{"compound": "BaCu2Se2", "space_group": "Pnma", "method": "DFT-PBE", "net magnetization [Bohr magnetons per atom]": 0.00}
{"compound": "Sr3SnN", "space_group": "Pm-3m", "method": "DFT-PBE", "density [g/cm³]": 4.52, "energy relative to the most stable decomposition products [meV/atom]": -27, "cohesive energy per atom [eV per atom]": 3.29, "DOS at EF [per eV per atom]": 0.93}
{"compound": "Cs2SnAs2", "space_group": "Ibam", "method": "r²SCAN+rVV10", "density [g/cm³]": 4.52, "cohesive energy per atom [eV per atom]": 2.83}
{"compound": "MoP2O7", "space_group": "Pa-3", "method": "a test of r²SCAN+U's magnetic order (no splitting calculated)", "average altermagnetic splitting ⟨ΔE⟩ from HSE06 [eV]": 0.000}
{"compound": "Co2Ge3S3", "space_group": "R-3", "method": "DFT-PBE", "density [g/cm³]": 5.42, "energy relative to the most stable decomposition products [meV/atom]": 76, "cohesive energy per atom [eV per atom]": 4.16, "DOS at EF [per eV per atom]": 0.02, "experiment": "Co2Ge3S3 (R3): density 5.54 g/cm³ (directly measured density)"}
{"compound": "Mn2Sb6Se11", "space_group": "P-3m1", "method": "r²SCAN+rVV10", "E_f [eV per atom]": -0.39}
{"compound": "lithium orthotitanate (Li4TiO4)", "space_group": "I222", "method": "r²SCANh", "net magnetization [Bohr magnetons per atom]": 0.00}
{"compound": "CsLiLu2O4", "space_group": "R-3m", "method": "hybrid DFT (HSE06)", "net magnetization [Bohr magnetons per atom]": 0.00}
{"compound": "TbBiF6", "space_group": "Fm-3m", "method": "DFT (r2SCAN)", "E_f [eV per atom]": -3.44}
{"compound": "B1 strontium monotelluride", "method": "r²SCAN+rVV10", "density [g/cm³]": 4.83, "energy relative to the most stable decomposition products [meV/atom]": -338, "cohesive energy per atom [eV per atom]": 4.26, "experiment": "density 4.83 g/cm³ (rock-salt), cohesive energy 660 kJ/mol (heats of formation)"}
{"compound": "Tl3SbS3", "space_group": "R3m", "method": "r²SCAN+rVV10", "density [g/cm³]": 7.06, "energy relative to the most stable decomposition products [meV/atom]": 55, "cohesive energy per atom [eV per atom]": 3.10}
{"compound": "Co4Be3As", "space_group": "Cmmm", "method": "DFT (r2SCAN)", "E_f [eV per atom]": -0.20}